Relaxed structures from a DFT study of interstitial F next to interstitial O in SiGe (F-43m); an ordered alloy

They can include metastable forms, forms that only their symmetry keeps from distorting, and reference structures, such as a clean host or a free molecule. Many lattices were held, and may come from another functional. Learned potentials proposed many of the starting structures, and made any amorphous part.

A supercell with the defect (1 F, 108 Ge, 1 O and 108 Si atoms, net moment 1 μB), relaxed in HSE06:
218
Lattice="-0.0001 0 -16.6403 16.6402 0 0.0001 0 -16.6402 0" pbc="T T T"
Ge 16.626 -11.111 -16.638
Ge 2.754 -8.36 -16.62
Ge 13.849 -8.334 -16.637
Ge 16.599 -5.566 -16.62
Ge 5.557 -5.725 -16.531
Ge 2.595 -2.764 -16.533
Si 1.384 -15.251 -15.251
Si 6.921 -15.26 -15.263
Si 12.473 -15.259 -15.258
Si 4.158 -12.483 -15.252
Si 9.702 -12.487 -15.258
Si 15.241 -12.49 -15.251
Si 6.933 -9.709 -15.255
Si 12.47 -9.719 -15.251
Si 9.709 -6.935 -15.25
Si 12.477 -4.162 -15.252
Si 9.7 -1.399 -15.263
Si 15.252 -1.387 -15.256
Si 1.368 -9.735 -15.239
Si 4.125 -7.024 -15.179
Si 15.225 -6.953 -15.238
Si 1.297 -4.197 -15.181
Si 6.942 -4.203 -15.238
Si 4.117 -1.379 -15.239
Ge 5.545 -13.869 -13.869
Ge 11.091 -13.87 -13.873
Ge 16.634 -13.868 -13.867
Ge 2.77 -11.11 -13.855
Ge 8.321 -11.096 -13.872
Ge 13.862 -11.097 -13.865
Ge 11.091 -8.326 -13.867
Ge 16.63 -8.331 -13.858
Ge 13.85 -5.551 -13.855
Ge 5.533 -2.787 -13.879
Ge 11.091 -2.775 -13.869
Ge 8.311 -0.009 -13.881
Ge 13.864 0 -13.873
Ge 2.764 -16.622 -13.845
Ge 5.55 -8.365 -13.822
Ge 2.761 -5.561 -13.843
Ge 8.339 -5.556 -13.844
Ge 16.597 -2.771 -13.824
Si 9.703 -15.257 -12.495
Si 15.25 -15.256 -12.482
Si 4.157 -15.241 -12.469
Si 1.381 -12.488 -12.474
Si 6.932 -12.48 -12.486
Si 12.477 -12.484 -12.481
Si 4.153 -9.732 -12.455
Si 9.704 -9.71 -12.482
Si 15.247 -9.713 -12.473
Si 1.375 -6.946 -12.464
Si 6.936 -6.94 -12.472
Si 12.471 -6.939 -12.473
Si 4.157 -4.163 -12.476
Si 9.719 -4.163 -12.469
Si 15.229 -4.167 -12.456
Si 1.379 -1.384 -12.471
Si 6.924 -1.397 -12.493
Si 12.481 -1.388 -12.487
Ge 11.097 -16.635 -11.111
Ge 16.635 -16.637 -11.09
Ge 2.77 -13.861 -11.081
Ge 8.325 -13.863 -11.111
Ge 13.867 -13.866 -11.096
Ge 5.551 -11.102 -11.088
Ge 11.094 -11.093 -11.096
Ge 16.638 -11.095 -11.089
Ge 2.77 -8.329 -11.081
Ge 8.322 -8.325 -11.091
Ge 13.865 -8.321 -11.089
Ge 5.545 -5.55 -11.093
Ge 16.631 -5.552 -11.08
Ge 11.098 -5.549 -11.081
Ge 2.77 -2.775 -11.093
Ge 8.32 -2.773 -11.103
Ge 13.859 -2.769 -11.089
Ge 5.547 -0.001 -11.103
Si 1.384 -15.253 -9.705
Si 12.481 -15.253 -9.712
Si 6.937 -15.246 -9.726
Si 4.157 -12.464 -9.711
Si 9.708 -12.479 -9.712
Si 15.253 -12.481 -9.705
Si 1.383 -9.708 -9.697
Si 6.935 -9.709 -9.708
Si 12.479 -9.707 -9.705
Si 4.16 -6.935 -9.705
Si 9.707 -6.936 -9.706
Si 15.251 -6.937 -9.696
Si 1.385 -4.161 -9.705
Si 6.936 -4.16 -9.713
Si 12.496 -4.163 -9.712
Si 4.16 -1.384 -9.713
Si 9.715 -1.383 -9.726
Si 15.252 -1.385 -9.707
Ge 5.555 -13.84 -8.353
Ge 11.121 -2.764 -8.353
Ge 8.335 -16.625 -8.347
Ge 13.873 -16.633 -8.325
Ge 0.001 -13.864 -8.319
Ge 11.1 -13.86 -8.329
Ge 2.773 -11.088 -8.311
Ge 8.326 -11.087 -8.325
Ge 13.869 -11.091 -8.319
Ge 0.003 -8.317 -8.309
Ge 5.548 -8.322 -8.323
Ge 11.096 -8.318 -8.319
Ge 2.776 -5.544 -8.319
Ge 8.321 -5.547 -8.325
Ge 13.87 -5.547 -8.312
Ge 5.554 -2.767 -8.332
Ge 16.638 -2.772 -8.323
Ge 2.773 0.001 -8.325
Si 4.157 -15.204 -6.988
Si 9.757 -4.162 -6.988
Si 6.951 -1.369 -6.966
Si 15.258 -15.251 -6.934
Si 9.715 -15.245 -6.943
Si 1.386 -12.477 -6.929
Si 6.938 -12.472 -6.946
Si 12.484 -12.477 -6.935
Si 4.163 -9.701 -6.93
Si 9.709 -9.702 -6.934
Si 15.256 -9.704 -6.93
Si 1.394 -6.927 -6.924
Si 6.93 -6.934 -6.936
Si 12.482 -6.934 -6.93
Si 4.167 -4.153 -6.942
Si 15.258 -4.158 -6.931
Si 1.386 -1.39 -6.936
Si 12.489 -1.382 -6.946
Ge 11.115 -16.625 -5.562
Ge 5.576 -16.549 -5.638
Ge 13.877 -13.859 -5.55
Ge 8.335 -13.845 -5.562
Ge 5.548 -11.095 -5.555
Ge 11.101 -11.084 -5.551
Ge 5.552 -5.534 -5.554
Ge 2.785 -2.768 -5.554
Ge 13.866 -2.772 -5.555
Ge 8.411 -2.743 -5.638
Ge 2.774 -13.866 -5.549
Ge 0.004 -11.086 -5.543
Ge 2.784 -8.307 -5.535
Ge 8.318 -8.317 -5.548
Ge 13.873 -8.316 -5.544
Ge 0.012 -5.536 -5.537
Ge 11.093 -5.546 -5.549
Ge 0.002 -0.002 -5.548
Si 7.059 -4.154 -4.297
Si 4.164 -1.261 -4.297
Si 1.39 -15.26 -4.158
Si 6.951 -15.228 -4.179
Si 12.492 -15.244 -4.165
Si 4.161 -12.478 -4.165
Si 9.716 -12.469 -4.165
Si 15.258 -12.476 -4.16
Si 1.393 -9.701 -4.154
Si 6.935 -9.713 -4.167
Si 12.484 -9.702 -4.16
Si 9.699 -6.929 -4.157
Si 15.259 -6.928 -4.155
Si 12.482 -4.16 -4.166
Si 9.733 -1.369 -4.179
Si 15.247 -1.386 -4.167
Si 4.171 -6.917 -4.136
Si 1.402 -4.151 -4.139
Ge 5.775 -2.544 -3.142
Ge 8.355 -16.606 -2.797
Ge 13.867 -16.638 -2.775
Ge 0.001 -13.869 -2.776
Ge 5.552 -13.861 -2.785
Ge 11.108 -13.852 -2.782
Ge 2.772 -11.099 -2.773
Ge 8.322 -11.093 -2.775
Ge 13.861 -11.099 -2.776
Ge 5.544 -8.34 -2.777
Ge 11.091 -8.319 -2.776
Ge 16.615 -8.345 -2.77
Ge 2.684 -5.635 -2.764
Ge 8.317 -5.526 -2.771
Ge 13.862 -5.549 -2.773
Ge 11.1 -2.769 -2.786
Ge 16.621 -2.777 -2.778
Ge 2.793 -0.001 -2.772
O 4.529 -3.793 -2.557
Si 4.166 -15.24 -1.39
Si 9.726 -15.235 -1.397
Si 15.248 -15.248 -1.389
Si 1.383 -12.483 -1.386
Si 6.935 -12.48 -1.39
Si 12.481 -12.479 -1.387
Si 4.156 -9.717 -1.383
Si 9.712 -9.712 -1.388
Si 15.236 -9.724 -1.378
Si 6.936 -6.959 -1.399
Si 12.478 -6.937 -1.387
Si 9.72 -4.155 -1.39
Si 15.245 -4.165 -1.384
Si 1.362 -1.383 -1.401
Si 12.48 -1.386 -1.39
Si 6.973 -1.348 -1.42
Si 1.34 -6.98 -1.339
Si 4.254 -4.067 -0.98
F 5.377 -2.943 -0.4
Ge 16.634 -16.628 -0.005
Ge 2.771 -13.866 -0.001
Ge 8.316 -13.874 -0.006
Ge 13.857 -13.87 -0.001
Ge 5.547 -11.099 0.001
Ge 11.09 -11.104 -0.001
Ge 8.333 -8.327 -0.002
Ge 11.094 -5.55 -0.001
Ge 8.317 -2.791 -0.012
Ge 13.862 -2.774 0.001
Ge 5.53 -0.003 -0.012
Ge 11.086 -0.004 -0.006
